DFT results

Task: estimate the HSE06 ΔSCF on r2SCAN geometries result for Sn_Si-Mg_Si in α-quartz silicon(IV) oxide (charge -2, atom: Mg with 4 O at 1.87 to 1.93 Å, part of the defect) (remark: such values missed their lab check, which had only other elements; the frozen core may make Mg's shifts 10 to 20% too large).
Answer: Mg 2p core-level binding energy shift relative to substitutional Mg on the Si site in charge state -2 0.17 eV

Q: What does PBE0-D3(BJ)//ωB97X-D3(BJ) give for gaseous MoF3⁺ (triplet, cation of: molybdenum trifluoride) (remark: the singlet is spin-contaminated, so the true gap is probably about twice this)?
A: The S–T gap E_singlet − E_triplet (without ZPVE) is 0.32 eV.

Task: estimate the DD-r2SCAN result for Mg_Al in corundum (aluminum(III) oxide) (lowest-energy configuration for each charge state) (remark: not checked against measurements).
Answer: relaxation volume ΔV_rel of the 0 charge state 5.4 Å^3

Task: estimate the B2GP-PLYP-D3(BJ)//ωB97X-D3(BJ) result for the gas-phase dissociative electron attachment e⁻ + GeF4(SMe2) → GeF3(SMe2)⁻ (as loosely held pieces) + F (remark: not checked against measurements).
Answer: thermochemical threshold at 0 K 1.61 eV

Q: What does BEEF-vdW on rev-vdW-DF2 geometries give for an ordered monolayer of the phosphonic acid C12H27O3P (R-PO(OH)2 → RPO3H* + ½ H2, R = dodecyl) on pristine Cu(111) (4.55 molecules/nm², 1 per cell) (remark: not checked against measurements)?
A: The per-molecule reaction energy ΔEr (from the uncoated surface and gaseous reactant, ΔEr < 0 favorable) is -1.45 eV and the work function of the bare surface is 4.98 eV.

Q: What does r2SCAN ΔSCF on r2SCAN+rVV10 geometries give for an Al atom (bonded to 3 Cl, and to 2 Ru and Al of the surface) of intact adsorbed AlCl3 on bare RuAl(110) (coverage 1.00 per nm²) (remark: its lab check passed, but had no case like this; its calibration, in a metal, may not carry over; at best metastable, as a reacted form is lower)?
A: The Al 2p3/2 XPS peak position on a Fermi-referenced binding-energy scale calibrated with one measured line is 73.93 eV.

Q: What does r2SCAN + Boltzmann transport with a constant mean free path give for tetragonal SrPd2As2 (space group I4/mmm) (after r2SCAN structural relaxation) (remark: this method missed its lab check; a component's sign depends on the scattering that is assumed; the bands' parts of the mean Hall coefficient nearly cancel, so unequal scattering could change even its sign)?
A: The normal Hall coefficient at 295 K (low field along a, negative for n-type conduction) is -0.101 ×10⁻¹⁰ m³/C, the ordinary Hall resistivity per unit field ρH/B at 295 K for weak B along c (negative for electron-like conduction) is -0.798 ×10⁻¹⁰ m³/C and the direction-averaged ordinary low-field Hall coefficient RH at 295 K (negative for electrons) is -0.333 ×10⁻¹⁰ m³/C.

Task: estimate the rev-vdW-DF2 on r2SCAN+rVV10 geometries result for single Mn atom on freestanding pristine monolayer InSe (remark: not checked against measurements; the top is a crossing of two electronic states; may not be converged; a trap on the path costs more to leave; this method shows no barrier at that structure).
Answer: barrier to cross the sheet from its landing position -0.03 eV